DFT results

formula & space group & system & theory & remark & result \\
\hline
Mn2FeAl3 & P4/mmm & Tl atom occupying an Al lattice site (TlAl) (13-fold site), substituted fraction x = 1/12 & HISS & - & DOS near EF (about ±0.4 eV) 0.269 states/eV per atom; DOS spin polarization near EF -44.64 %; net magnetic moment of the simulation cell (spin only) 33.08 μB; largest on-site spin moment 4.067 μB \\
TbCu4In & F-43m & - & TM & - & DOS near EF (about ±0.4 eV) 0.684 states/eV per atom; DOS spin polarization near EF -71.03 %; largest on-site spin moment 5.761 μB \\
LaPd7 & Fm-3m & neutral Pd-on-La antisite, 32-atom cell & r²SCAN & doubtful & DOS near EF (about ±0.4 eV) 1.236 states/eV per atom \\
Hf2TaGe6 & C222 & - & r²SCAN & - & DOS near EF (about ±0.4 eV) 0.279 states/eV per atom \\
La2TiIr3Si4 & C222 & - & vdW-DF2 & - & DOS near EF (about ±0.4 eV) 0.708 states/eV per atom \\
GdPt2Si2 & P4/nmm & Co atom occupying a Pt lattice site (CoPt) (5-fold site), 25% Co substitution & optB88-vdW+U & - & DOS near EF (about ±0.4 eV) 0.516 states/eV per atom; DOS spin polarization near EF -0.57 %; net magnetic moment of the simulation cell (spin only) 14.37 μB; largest on-site spin moment 6.902 μB \\
MnSnSe4 & C2/m & neutral Sn-site vacancy (VSn), supercell of 36 atoms & r2SCAN+rVV10 & doubtful & DOS near EF (about ±0.4 eV) 0.323 states/eV per atom; net magnetic moment of the simulation cell (spin only) 14.36 μB \\
HfMoO4 & Cmmm & neutral O-site vacancy (VO) (next to 1 Hf and 2 Mo), supercell of 24 atoms & r²SCAN & doubtful: the average over energy may be far from the value at the Fermi level itself, and can even change the other way & DOS near EF (about ±0.4 eV) 0.232 states/eV per atom; DOS spin polarization near EF 80.19 % \\
TaMn4Ga & F-43m & neutral Ga-on-Mn antisite (GaMn), supercell of 24 atoms & HSE06 & - & DOS near EF (about ±0.4 eV) 0.440 states/eV per atom; DOS spin polarization near EF -10.42 %; net magnetic moment of the simulation cell (spin only) 41.38 μB; largest on-site spin moment 3.465 μB \\
Ca3Sc3ZnS8 & R-3m & P atom occupying a S lattice site (PS) (6-fold site), substituted fraction x = 1/16 & HSE12 & - & DOS near EF (about ±0.4 eV) 0.141 states/eV per atom \\
TaW3S4Se4 & Pmm2 & As atom occupying a Se lattice site (AsSe) (next to 3 W), substituted fraction x = 1/8 & r2SCAN+D3(BJ) & - & DOS near EF (about ±0.4 eV) 0.398 states/eV per atom \\
Sr3Zn3Ga & P-1 & Al substituting for Zn (next to 2 Zn), 1 in 12 & r²SCAN & - & DOS near EF (about ±0.4 eV) 0.617 states/eV per atom \\
Pt3Au2 & C2/m & - & SOGGA & - & DOS near EF (about ±0.4 eV) 0.963 states/eV per atom \\
Ti2NAs & P63/mmc & - & mBEEF & - & DOS near EF (about ±0.4 eV) 0.364 states/eV per atom \\
Ba2YbB2O6Cl & P21/m & neutral B-site vacancy (VB) (site 1 of 2), supercell of 48 atoms & TM & - & DOS near EF (about ±0.4 eV) 0.265 states/eV per atom \\
Ag3GeS4 & I-42m & - & r²SCAN & - & DOS near EF (about ±0.4 eV) 0.533 states/eV per atom \\
Sc3ZnGa2 & P4/mmm & - & LDA & - & DOS near EF (about ±0.4 eV) 0.605 states/eV per atom \\
hcp Ni & P63/mmc & Re substituting for Ni, 1 in 36 & r²SCAN & - & DOS near EF (about ±0.4 eV) 1.377 states/eV per atom; DOS spin polarization near EF -67.67 %; largest on-site spin moment 0.777 μB \\
Nb4ZnSi & P4/mcc & Ge substituting for Si, 1 in 4 & PBEsol & - & DOS near EF (about ±0.4 eV) 0.708 states/eV per atom \\
Sc4SnGeO4 & Cmmm & - & PBEsol & - & DOS near EF (about ±0.4 eV) 0.199 states/eV per atom \\
Zr5Sn3P & P63/mcm & Pb atom occupying a Sn lattice site (PbSn), substituted fraction x = 1/12 & HSE06 & - & DOS near EF (about ±0.4 eV) 0.407 states/eV per atom \\
Ta2Co & I4/mcm & Bi atom occupying a Ta lattice site (BiTa), substituted fraction x = 1/16 & HSE06 & - & DOS near EF (about ±0.4 eV) 0.634 states/eV per atom \\
6R-tantalum diselenide & - & Sr atom occupying a Ta lattice site (SrTa) (site 1 of 2), substituted fraction x = 1/8 & optPBE-vdW & - & DOS near EF (about ±0.4 eV) 0.495 states/eV per atom \\
Mo4MnB2Si & Fmmm & neutral B-on-Si antisite, 32-atom cell & r²SCAN & not the ground state & DOS near EF (about ±0.4 eV) 0.513 states/eV per atom; DOS spin polarization near EF 19.17 %; net magnetic moment of the simulation cell (spin only) 10.48 μB; largest on-site spin moment 2.717 μB \\